[DD-r2SCAN] Si, point defect V_Si, in its lowest form at each charge (remark: the spin is unsure): minimum eigenvalue of the elastic dipole tensor P(q = -1), electron chemical potential at the VBM (positive for a defect that expands the host) = -24.9 eV, median eigenvalue of Pij for q = -1 and EF = Ev (positive = lattice expansion) = -10.1 eV, largest principal elastic dipole component, q = -1, Fermi level referenced to and set at the VBM (positive sign for lattice dilation) = -3.1 eV